DFT results

| formula | symmetry | case | method | remark | result |
|---|---|---|---|---|---|
| hexagonal Sb2Si3S9 | P63/m, hexagonal | +2% biaxial strain in the (0001) plane | r2SCAN+D3(BJ) | - | direction-averaged hole mass m_h (harmonic mean) 2.023 m_0; E_strain 3.154 meV/atom; mean in-plane stress σ_∥ (positive = tensile) 0.999 GPa |
| rhombohedral Y3ScO6 | R-3, rhombohedral | +2.25% biaxial strain in the (10-10) plane | r²SCAN | doubtful | direction-averaged hole mass m_h (harmonic mean) 1.641 m_0 |